Computed values

Compound & Space group & System & Theory & Distance from the Ni atom to its nearest neighbour, Si (charge +1) [Å] & Distance from the Ni atom to its nearest neighbour, Si (charge 0) [Å] & Distance from the Ni atom to its nearest neighbour, Si (charge -2) [Å] \\
\hline
FeSi-type ruthenium monosilicide & P2$_1$3 & Ni interstitial & DD-RSH-CAM & 2.06 & 2.06 & 2.03 \\